{"compound": "monoclinic ordered Sc0.5Ga0.5N", "space_group": "P2/m", "method": "r2SCAN0", "calculated energy band gap [eV]": 3.5}
{"compound": "monoclinic Hf2TiS2Se4", "space_group": "C2/m", "method": "rev-vdW-DF2", "remark": "doubtful: the gap is so narrow that the bands may be crossed or inverted", "calculated energy band gap [eV]": 0.1}
{"compound": "tetragonal RuRh4Co5", "space_group": "P4/mmm", "method": "DFT (r2SCAN)", "magnetization M [Bohr magnetons per atom]": 1.7}
{"compound": "tetragonal TiPtHg", "space_group": "P4/nmm", "method": "hybrid DFT (HSE06)", "density of electronic states g(E) within roughly 0.2 eV on either side of the Fermi level [states/eV per atom]": 0.508}
{"compound": "AgCoPd2As2", "space_group": "P-4m2", "system": "on the lattice of RhCoPd2As2", "method": "r2SCAN+rVV10", "magnetization M [Bohr magnetons per atom]": 0.2}
{"compound": "triclinic RbSeO4", "space_group": "P-1", "method": "hybrid DFT (HSE06)", "remark": "without LO-TO splitting", "top zone-centre optical mode [cm^-1]": 986}
{"compound": "orthorhombic ordered Sc2In0.5Ga0.5", "space_group": "Amm2", "method": "hybrid DFT (HSE06)", "atomic volume [A^3/atom]": 22}
{"compound": "Mg3BN3", "space_group": "P4/mmm", "system": "+1.2% shear strain between [110] and [001]", "method": "hybrid DFT (HSE06)", "calculated minimum direct energy gap [eV]": 1.509}